First-principles data

crystal  theory  remark  thermochemical threshold at 0 K [eV]
electron-impact cracking of SiCl(OH)2 gas to Si(OH)2⁺ + Cl + 2e⁻  B2GP-PLYP-D3(BJ)//ωB97X-D3(BJ)  not checked against measurements  11.70